According to r²SCAN+rVV10, a (2-1-13)-oriented surface of TlNbI₃Br₃ [R3, no. 146] has a surface energy of 0.16 J/m². According to DFT (r2SCAN), the (120) surface of MgZnTe2 [Pna21] has a surface energy of 0.31 J/m². At the DFT (r2SCAN) level, a (120)-oriented surface of Ca₅Ga₂Sb₆ [Pbam, no. 55] (remark: perhaps lowered by a distortion) shows a surface energy of 0.66 J/m². According to DFT (r2SCAN), a (001)-oriented surface of PrB₂C₂ [P4/mbm, no. 127] (alternative termination) has a surface energy of 1.77 J/m². According to DFT (r2SCAN), a (112)-oriented surface of Nb₂ZnAl₅ [P4/mmm, no. 123] has a surface energy of 1.86 J/m². According to r²SCAN+rVV10, the (11-20) surface of Ga4Al2Sb5As [P3m1] has a surface energy of 0.63 J/m². According to DFT (r2SCAN), the (11-1) surface of Ni3Si2 [P21/m] (no spin) has a surface energy of 1.89 J/m². At the r²SCAN+rVV10 level, a (101)-oriented surface of LiMoOBrF₄ [P1, no. 1] shows a surface energy of 0.25 J/m². At the r²SCAN+rVV10 level, a (10-11)-oriented surface of BP [R3m, no. 160] (remark: may be polar) shows a surface energy of 2.22 J/m². At the DFT (r2SCAN) level, a (001)-oriented surface of ordered GeAs₁.₅P₀.₅ [Pmm2, no. 25] shows a surface energy of 0.08 J/m². According to r²SCAN+rVV10, a (001)-oriented surface of CuAu-type AgInS₂ has a surface energy of 0.41 J/m². According to DFT (r2SCAN), the (103) surface of Zn2Sb3As [P41] (remark: may be polar) has a surface energy of 0.47 J/m². At the DFT (r2SCAN) level, a (010)-oriented surface of Pd₃Si₂ [P2₁/m, no. 11] shows a surface energy of 1.30 J/m². According to r²SCAN+rVV10, a (011)-oriented surface of SO₂Cl₂ [Fdd2, no. 43] has a surface energy of 0.17 J/m². At the r²SCAN+rVV10 level, the (112) surface of Po2Te3 [C2/m] shows a surface energy of 0.31 J/m². At the DFT (r2SCAN) level, the (0001) surface of AgScSe2 [R-3m] shows a surface energy of 0.41 J/m². According to DFT (r2SCAN), the (0001) surface of Fe2Ni [P-3m1] has a surface energy of 2.21 J/m². At the DFT (r2SCAN) level, a (11-20)-oriented surface of HfTi₄Mo₃ [R-3m, no. 166] shows a surface energy of 2.18 J/m². According to DFT (r2SCAN), the (021) surface of BaPd4Sb4 [Cmcm] has a surface energy of 0.45 J/m². According to DFT (r2SCAN), a (111)-oriented surface of CsAlSi₁₆ [Fd-3m, no. 227] has a surface energy of 1.06 J/m². According to DFT (r2SCAN), a (100)-oriented surface of HfTa₈MoGa₂ [Cccm, no. 66] has a surface energy of 2.51 J/m². At the r²SCAN+U level, a (130)-oriented surface of MnGeO₄ [Cmmm, no. 65] shows a surface energy of 1.38 J/m². At the r²SCAN+rVV10 level, a (110)-oriented surface of gamma-CuCl (remark: perhaps lowered by a distortion) shows a surface energy of 0.24 J/m². At the r²SCAN+rVV10 level, a (11-23)-oriented surface of ZnGaAsS [R3m, no. 160] (remark: may be polar) shows a surface energy of 0.93 J/m².